At the r²SCAN level, a (100) slab of La4Si4O13 in Pc, #7 (remark: may be polar) shows a γ_surf of 1.73 J/m².